| compound | symmetry | case | theory | remark | result |
|---|---|---|---|---|---|
| VSn3S6Se2 | Cm | neutral Se-on-Sn antisite (next to 4 S and 2 Se), 24-atom cell, from the pure elements | r²SCAN+D3(BJ)-ATM | doubtful: it includes the strain energy of another functional's geometry | defect formation energy 2.01 eV |
| fcc Ag | - | substitutional Pt impurity (Pt<sub>Ag</sub>), 3.7% Pt substitution | r2SCAN | doubtful | density of states within about 0.4 eV of the Fermi level 0.327 states/eV per atom |
| double perovskite Sr<sub>2</sub>AlNbO<sub>6</sub> | - | Se replacing Al (Se<sub>Al</sub>), 1 out of 4 | r²SCAN-L | doubtful | net spin moment of the cell 0.333 μB; largest spin moment on one atom 0.119 μB |
| (10-10) MgCd<sub>2</sub>Zn<sub>3</sub>S<sub>6</sub> surface | P31m | film thickness 11.7 Å | AM05 | doubtful: it includes the strain energy of another functional's geometry | surface energy 0.36 J/m2 |
| Th<sub>2</sub>N<sub>2</sub>Se | P-3m1 | Sb replacing Se (Sb<sub>Se</sub>), 1 out of 6 | r2SCAN | - | calculated widest gap near the Fermi level 0.986 eV; calculated gap between filled and empty levels 0.000 eV |
| GaAl<sub>5</sub>P<sub>6</sub> | P-4m2 | neutral P-site vacancy (V<sub>P</sub>) (site 2 of 3), 48-atom supercell | HSE06 | doubtful | calculated widest gap near the Fermi level 1.230 eV; net spin moment of the cell 1 μB |
| (001) AuCuSeS<sub>3</sub> surface | P2<sub>1</sub>/m | film thickness 7.6 Å | r²SCAN+rVV10 | - | electron affinity 4.52 eV |
| Zr<sub>2</sub>O | Pnnm | - | r²SCAN+D3(BJ)-ATM | - | energy of formation -2.00 eV/atom |
| (11-20) BaSrCu<sub>2</sub>Si<sub>2</sub> surface | P-3m1 | film thickness 4.1 Å | PET-OMAD-S (machine-learned potential) | - | surface energy 0.88 J/m2 |
| (100) MoTiV2O8 surface | Cmm2, #35 | slab thickness = 9.7 Å | r²SCAN+rVV10 | doubtful | surface energy 1.13 J/m2 |
| PbGeSe<sub>2</sub> | Cm | - | rVV10 | - | shear modulus (Hill average) 15.27 GPa; Young's modulus (Hill average) 38.91 GPa; energy of mixing from GeSe and PbSe in the R-3m structure 27.59 meV/atom; Poisson's ratio (Hill average) 0.274 |
| Li<sub>3</sub>Ca<sub>2</sub>Sc<sub>3</sub> | Amm2 | - | LDA | - | volume 23.6 Å³/atom |
| Mg<sub>2</sub>C<sub>3</sub> | Pnnm | Sr replacing Mg (Sr<sub>Mg</sub>), 1 out of 16 | r²SCAN+D3(BJ)-ATM | - | calculated widest gap near the Fermi level 1.806 eV; calculated gap between filled and empty levels 1.806 eV |
| Zr2Co2Al | P4/mbm | neutral O interstitial, 30-atom cell, from the pure elements | LDA | doubtful: it includes the strain energy of another functional's geometry | defect formation energy -3.80 eV |
| Li<sub>3</sub>HTeO<sub>4</sub> | P2<sub>1</sub>/m | neutral Te-site vacancy (V<sub>Te</sub>), 36-atom supercell | r²SCAN+D3(BJ) | - | net spin moment of the cell 2 μB; largest spin moment on one atom 0.817 μB |
| Mg3Se2Te | Cc | P substituting for Se (site 1 of 2), 1 in 16 | SOGGA11-X | - | calculated gap between filled and empty levels 2.755 eV; net spin moment of the cell 1 μB; largest spin moment on one atom 0.315 μB |
| Rb2ReBr6 | Fm-3m | neutral Br vacancy, 36-atom cell | HSE06+SOC | not the ground state; doubtful | calculated widest gap near the Fermi level 1.394 eV; calculated gap between filled and empty levels 1.394 eV; net spin moment of the cell 0.942 μB; largest spin moment on one atom 3.216 μB; largest orbital moment on one atom, in size 0.149 μB |
| Zr<sub>2</sub>SnS<sub>6</sub> | P-3m1 | Se replacing S (Se<sub>S</sub>) (site 3 of 3), 1 out of 24 | rVV10 | - | substitution energy 0.59 eV |
| (110) TiRhCuSn surface | F-43m | film thickness 4.4 Å | optB88-vdW | doubtful: it includes the strain energy of another functional's geometry | surface energy 1.26 J/m2 |
| LaV<sub>6</sub>Sn<sub>6</sub> | P6/mmm | Ge replacing Sn (Ge<sub>Sn</sub>) (site 1 of 3), 1 out of 18 | HSE06 | - | density of states within about 0.4 eV of the Fermi level 0.385 states/eV per atom |
| Al<sub>3</sub>PAsSb | P3m1 | S replacing As (S<sub>As</sub>) (site 1 of 2), 1 out of 8 | r2SCAN | - | calculated gap between filled and empty levels 0.000 eV |
| W<sub>3</sub>Cr<sub>2</sub>N<sub>5</sub> | P-6m2 | Nb replacing W (Nb<sub>W</sub>) (site 2 of 2), 1 out of 12 | optB86b-vdW | - | density of states within about 0.4 eV of the Fermi level 0.684 states/eV per atom |
| CsKCuBrCl6 | I-4m2 | - | PBEsol | doubtful | hole mass (harmonic mean over directions) 0.499 m_e |
| Au<sub>5</sub>Ag<sub>4</sub>Zn<sub>4</sub> | P-1 | neutral Ag antisite on the Au site (Ag<sub>Au</sub>) (next to 3 Ag, 4 Au and 5 Zn), supercell size: 26 atoms, reference: pure elements | HSE06 | doubtful: it includes the strain energy of another functional's geometry | defect formation energy 0.24 eV |
| CoC<sub>4</sub>N<sub>2</sub>H<sub>8</sub>O<sub>4</sub> | C2/m | - | rVV10 | - | net moment 0.16 μB/atom |
| Ga4AlP3Sb2 | Cm | neutral P vacancy (next to 1 Al and 3 Ga), 30-atom cell, from the pure elements | HSE06 | doubtful: it includes the strain energy of another functional's geometry | defect formation energy 3.78 eV |
| La<sub>3</sub>Ir<sub>2</sub>PtSn<sub>3</sub> | P-62m | - | PBEsol | - | density of states within about 0.2 eV of the Fermi level 0.505 states/eV per atom; shear modulus (Hill average) 50.10 GPa; Young's modulus (Hill average) 131.2 GPa; elastic constant C11 173.1 GPa; elastic constant C12 75.70 GPa; elastic constant C13 87.72 GPa |
| RuNiAl<sub>12</sub> | Amm2 | neutral native Ru interstitial (Ru<sub>i</sub>), supercell size: 28 atoms, reference: pure elements | PET-OMat-S (machine-learned potential) | - | defect formation energy -0.40 eV |
| Y2Ni4ZnGe3 | C222 | Cu substituting for Ni (site 2 of 3), 1 in 12 | HSE06 | - | density of states within about 0.4 eV of the Fermi level 0.433 states/eV per atom |
| BiBr | P-1 | Pb replacing Bi (Pb<sub>Bi</sub>) (site 1 of 4), 1 out of 16 | LDA | doubtful: it includes the strain energy of another functional's geometry | substitution energy 0.09 eV |
| MnGaB | Cmmm | (110) surface, 11.1 Å film | HSEsol | - | work function 4.52 eV |
| KBaVF<sub>6</sub> | P3m1 | neutral F-site vacancy (v<sub>F</sub>) (site 1 of 2), 27-atom supercell | HSE06 | doubtful | calculated widest gap near the Fermi level 2.738 eV |